First-principles data

polar Pca2₁ phase of Hf0.5Zr0.5O2 with 3.12 cat.% Zn and compensating vacancies on 1.56% of O sites, (001) film with εxx = εyy = +2% in the film plane, one Zr16Hf15ZnO63 SQS supercell, all polar units switched together via the tetragonal phase by r2SCAN+rVV10 (remark: the band's highest image may be no saddle; the tetragonal structure is no minimum here, so the path may pass by others) -> volume per cation site (at the transition state) 34.51 Å³, calculated band gap (at the transition state) 4.35 eV
amorphous In-Ga-Zn-O (In:Ga:Zn = 1:1:2), O atom (bonded to 2 Ga and 1 Zn; 1.67 Å from the defect) at interstitial H (charge -1; as a hydroxyl; nearest metals Zn at 2.4 Å, Zn at 2.5 Å, Zn at 2.5 Å, Ga at 2.5 Å and Zn at 2.9 Å) by HSE06 on r2SCAN geometries (remark: such values missed their lab check; a learned potential made the glass; it may ionize in a larger cell; metals trap two of the electrons, and in HSE06 such forms are almost never as stable as charge +1) -> quadrupole coupling C_Q of ¹⁷O 4.62 MHz
BiSbTe3 in P2/m, No. 10, cobalt at the antimony position, alloy with ordered site occupancies by r2SCAN+rVV10 with HSE06 band edges (remark: this method missed its lab check) -> highest stable charge 0.00 e
amorphous In-Ga-Zn-O (In:Ga:Zn = 2:1:1), Ga atom (neighbours O at 1.79, 1.86, 1.87 and 1.92 Å; nearest metal In at 3.02 Å; 3.35 Å from the defect) at interstitial H (charge +1; as a hydroxyl; nearest metals Ga at 2.4 Å, Ga at 2.6 Å, Ga at 2.8 Å, In at 3.1 Å and Zn at 3.1 Å) by HSE06 on r2SCAN geometries (remark: such values missed their lab check; a learned potential made the glass) -> quadrupole coupling C_Q of ⁷¹Ga -16.4 MHz, field-gradient asymmetry η 0.74
bixbyite diindium trioxide in Ia-3, No. 206, manganese at the indium position, In site, CN = 6 (O), d_avg = 2.18 Å, M = 3 μB (q = +1), 4 μB (q = 0), metastable at q = 0 by DD-r2SCAN (remark: such values missed their lab check) -> vertical photoionization energy (electron release from charge 0) 2.57 eV
2H-molybdenum(IV) selenide in P6_3/mmc, No. 194, erbium at the molybdenum position by DD-RSH-CAM (remark: the carriers may be the host's own; this method missed its lab check on levels) -> zero phonon line (electron capture at charge 0) 1.09 eV, relaxation energy (electron capture at charge 0) 0.03 eV, emission peak if radiative (electron capture at charge 0) 1.06 eV, emission width at 300 K (electron capture at charge 0) 0.09 eV
bare Ta(110) surface, C atom (in C14H17Ru; bonded to 2 C, and to 3 Ta of the surface) of reacted Ru(EtCp)2 (split into C14H17Ru (on Ta) and H (on Ta)), coverage = 0.81/nm2 by r2SCAN ΔSCF on r2SCAN+rVV10 geometries (remark: its lab check passed, but had no case like this; other products may be lower) -> core-level C 1s binding energy (from the Fermi level, calibrated to one measured line) 283.91 eV
amorphous HfO2 surface at a coverage of 6.7 F atoms per nm², C atom (bonded to 3 H and In; C-In 2.14 Å) of intact adsorbed InMe3, coverage = 0.84/nm2 by r2SCAN+rVV10 (remark: one small patch, and a learned potential made the glass; the surface is metastable, as it has a lower form) -> bond length C-H 1.09 Å, height above the adsorbate-free surface's top heavy atom -0.1 Å
3R-moly disulfide in R3m, No. 160, interstitial silver atom by DD-RSH-CAM -> distance from the Ag atom to its nearest neighbour, S (charge +1) 2.47 Å, distance from the Ag atom to its nearest neighbour, S (charge 0) 2.48 Å
the reaction HCOOH* → CHOH* + O* on Mo(321) precovered with 6.3 Br per nm², 1.11 nm² cell by harmonic transition-state theory on r2SCAN+rVV10//rev-vdW-DF2 (remark: the same calculation in rev-vdW-DF2 missed its lab check on clean surfaces' barriers; any barrier to entering the layer is left out) -> log10 of the reaction probability per collision from the gas (300 °C, if the layer doesn't block it) 0.0
InF3 surface with (01-12) orientation, ligand transfer F* + Ga(CH3)3 → CH3* + GaF(CH3)2, which hands CH3 to a top In atom (originally bonded to 6 F), 1.17 nm² surface cell by r2SCAN+rVV10 (remark: a ligand has nearly transferred in the adsorbed state) -> zero-point correction to the adsorption energy before reaction 0.04 eV
boron monophosphide in F-43m, No. 216, interstitial Cu at the core of the 30° Shockley partial dislocation with P core atoms, Burgers vector 1/6⟨112⟩, line along ⟨110⟩, glide plane (111), core structure: glide set, with its core atoms paired along the line, one defect per 12.8 Å of line by r2SCAN (remark: this method missed its lab check in Si; includes the potential of a charged line, which depends on the cell) -> binding energy to the dislocation (positive if they attract, Fermi level at mid-gap, charge -1 at the core and +1 in the bulk) 1.49 eV, binding energy to the dislocation (positive if they attract, charge +1) 0.98 eV
AlH(CH3)2 on Al/Ni-terminated NiAl(110) with 5.3 preadsorbed CH3 per nm², surface cell area 0.94 nm² by optB88-vdW//rev-vdW-DF2 (remark: the same calculation in rev-vdW-DF2 missed its lab check on clean surfaces) -> adsorption energy (negative if bound) -1.94 eV, change in adsorption energy from the clean surface (positive if weaker) -0.22 eV
monoclinic zirconium(IV) oxide in P2_1/c, No. 14, chlorine at the oxygen position, O site, CN = 3 (Zr), d_avg = 2.09 Å, M = 0 μB (q = +3), 1 μB (q = +2), metastable at q = +2 by DD-r2SCAN (remark: it has rearranged away from the named sites; the same atoms are lower as another defect; one charge is never the lowest (negative U); one vibration describes it poorly; the host also self-traps holes; such barriers missed their lab check, and real ones can be far lower) -> classical capture barrier from the configuration-coordinate curves (hole capture at charge +2) 0.52 eV
La/Sb co-substituted anatase TiO2 with 1 La and 1 Sb on the Ti sublattice per 16 f.u., most stable configuration found, fully relaxed cell by r2SCAN+rVV10 (remark: this method missed its lab check; the rutile cell is partly reconstructed; the rutile cell can't hold a distortion that may lower it; these methods wrongly put other TiO2 phases below rutile) -> energy relative to the rutile phase 23.4 meV per formula unit
amorphous oxide of In and Ga in the atomic ratio 1:1, In atom (bonded to 5 O at 2.05 to 2.37 Å) (the lower in coupling of 2 such), defect-free quenched configuration #8 by HSE06 on r2SCAN geometries (remark: such values missed their lab check, which had only other elements; a learned potential made the glass) -> quadrupole coupling C_Q of ¹¹⁵In -272 MHz
trinickel silicide in Pm-3m, No. 221, bound He–vacancy pair, with the vacancy on the Ni site,, He in V_Ni (8 Ni, 4 Si nearby), solution energy with vacancy formation, μ_He = He gas, μ_Ni = elemental Ni by r2SCAN (remark: not checked against measurements) -> solution energy (without zero-point energy) 3.75 eV, solution energy (with zero-point energy) 3.85 eV
gaseous SiH3(OSiMe3), name: (trimethylsiloxy)silane by G0W0@ωB97X-D3(BJ)//ωB97X-D3(BJ) (remark: not checked against measurements) -> binding energy of occupied level 11 (counted from the highest, with levels of like energy grouped) 22.2 eV, binding energy of occupied level 12 (counted from the highest, with levels of like energy grouped) 23.1 eV, binding energy of occupied level 13 (counted from the highest, with levels of like energy grouped) 30.5 eV
distorted form of the adsorbate-free c-TaN(100) surface, surface Ta atom (bonded to H and 5 N; 0.7 Å below the adsorbate-free surface's top heavy atom; one of 2 alike) beside intact adsorbed SiH2(NHtBu)2, coverage = 0.65/nm2 by PBEsol ΔSCF on r2SCAN+rVV10 geometries (remark: its lab check passed, but had no case like this; the thin slab distorts; the surface is metastable, as it has a lower form; the slab is probably too thin, so it may be 0.4 eV off) -> core-level Ta 4f7/2 binding-energy shift (relative to the substrate's own line) -0.34 eV
originally adsorbate-free Si(111) in the (2×2) adatom/rest-atom reconstruction, with 10.4 Cl nm⁻² added by adsorption, reaction 1/2 Cl2(g) → Cl(surface), 1.53 nm² surface cell by HSE06//r2SCAN+rVV10 (remark: r2SCAN+rVV10 missed its lab check on metals; a rebuilt layer, which a real surface needn't reach) -> mean reaction energy (from zero up to this coverage) -2.32 eV, mean reaction energy (from 7.8 per nm² up to this coverage) -1.66 eV
SiO2/Si0.5Ge0.5(001) strained to Si, Si dangling bond (backed by two Si and one Ge, a model of the Pb1 centre) near the interface, 1.0 Å into the Si0.5Ge0.5 from interface 1, total charge -1, reaction: Si-H + H in a bond of the channel → bare Si + H2 by r2SCAN + harmonic transition-state theory (remark: one path at one site in one model; the bonds that change differ from those named; only H's modes are counted; no tunnelling; the same calculation in HSE06 missed its lab check) -> kinetic isotope effect on the forward rate, hydrogen over deuterium (at 125 °C) 3.5, kinetic isotope effect on the forward rate, hydrogen over deuterium (at 400 °C) 2.2
amorphous oxide of Ga and Zn in the atomic ratio 5:1, O atom (bonded to 2 Ga and 1 Zn; 2.94 Å from the defect) at an O vacancy (charge +2; the missing O was bonded to 2 Ga and 1 Zn; nearest metals Ga at 2.1 Å, Ga at 2.5 Å, Zn at 2.6 Å, Ga at 2.9 Å and Ga at 3.3 Å) by LAK on r2SCAN geometries (remark: such values missed their lab check; a learned potential made the glass; includes a lasting rearrangement of the glass) -> quadrupole coupling C_Q of ¹⁷O 5.75 MHz
gas-phase protolysis of the zirconium complex Zr(N(CH3)2)4 by HCOOH to give Zr(N(CH3)2)3(HCOO) + HN(CH3)2 by PBE0-D3(BJ)//ωB97X-D3(BJ) (remark: the same calculation in ωB97M-V missed its lab check on transition metals' reaction enthalpies) -> reaction enthalpy at 298 K -101.8 kJ/mol
Si (Fd-3m) with O on 1.56% of the Si sites (7.7×10²⁰ cm⁻³), periodic array of neutral dopants, at the undoped r2SCAN lattice, site symmetry mm2, no spin-orbit coupling by LAK on r2SCAN geometries (remark: not checked against measurements; one dopant per cell can't show mixed charge states) -> number of free carriers per dopant in the host's bands 0.00
β-Si3N4(0001) with 6.0 NH2 and 6.0 NH per nm², band of the rock of NH2 bonded to Si (5 modes per cell) at the reacting site before the step Ru(dmbd)(CO)3 → Ru(dmbd)(CO)2* + CO (dmbd = 2,3-dimethylbutadiene), 1.5 nm² cell by PBEsol (remark: not checked against measurements; rough, from few k-points) -> infrared intensity (per cell, summed over both in-plane directions) 680 km/mol
intermediate in the aqueous cleavage of the In-N bond of InF2(H2O)-NHIn(OH)2(H2O) (a cluster model of InN) by H2O2 (keeping its O-O bond), 3 further explicit waters, etchant at 1 mol/L, a path on which the metal first binds the new group; at this point: with the bond whole and a new group other than water on the metal by B3LYP-D4/C-PCM -> In-N distance (bond to the leaving group) 2.202 Å
zinc-blende Si0.5Ge0.5 in F-43m, No. 216, tungsten at the silicon position, an ordered alloy, charge 0, spin 1, about Td symmetry, nucleus: Ge with 3 Si at 2.40 Å and 1 W at 2.49 Å, 2.49 Å from the atom with the most spin, mean of 4 alike by DD-PBE0 on HSE06 geometries -> net spin on the atom (in its Voronoi cell) 0.017 electrons
elemental ruthenium in P6_3/mmc, No. 194, ordered alloy with selenium at a site fraction x = 1/16 on the ruthenium sublattice, neutral Ru15Se cell of symmetry Pm, in tension along [0001], other stresses relaxed by r2SCAN (remark: run without spin, though a magnetic state lies lower at the highest stress; the cell distorts with no load, and only one orientation of that was followed) -> true tensile stress (at 11.2% tensile strain) 27.4 GPa, true tensile stress (at 12.5% tensile strain) 26.6 GPa
monoclinic gallium sesquioxide, palladium at the gallium position, charge -1, spin 1, on the Ga site with 6 O at a mean 2.00 Å, about Cs symmetry, nucleus: O with 2 Ga at 1.80 to 1.89 Å and 1 Pd at 2.16 Å, 2.16 Å from the atom with the most spin, mean of 2 alike by DD-PBE0 on HSE06 geometries -> isotropic ¹⁷O hyperfine coupling a -35.9 MHz, axial ¹⁷O hyperfine coupling b (A∥ = a + 2b) -8.88 MHz, quadrupole coupling eQVzz/h of ¹⁷O 4.44 MHz, net spin on the atom (in its Voronoi cell) 0.099 electrons
one Pt adatom on TiN(111) fully covered with NH at the bulk-continuation N sites by rev-vdW-DF2 (remark: the same calculation in r2SCAN+rVV10 missed its lab check on barriers; the adatom is metastable, as it's lower once it enters or rearranges the surface; it has partly or wholly broken a bond of the surface; an idealized termination) -> hopping diffusion barrier in the easiest direction 0.146 eV
silicon carbodiimide nitride in Aea2, No. 41, iron at the silicon position by DD-RSH-CAM (remark: less sure for a partly filled d or f shell; the carriers may be the host's own; a charge may not be stable; this method missed its lab check) -> transition level above valence band (+2/+1) 0.42 eV, transition level below conduction band (+2/+1) 7.03 eV
interstitial C atom in the vicinity of the a-Al2O3/a-InGaZn4O7 interface, 3.5 Å into the amorphous InGaZn4O7 from interface 2, bonded to 3 O at charge +4, bonded to 1 In + 2 O at charge +2, Fermi level at the VBM of amorphous InGaZn4O7, against graphite by HSE06 (remark: one site in one model; includes a wider rearrangement of the stack; not converged with the cell's size; not checked against measurements) -> formation energy (charge +4) -6.53 eV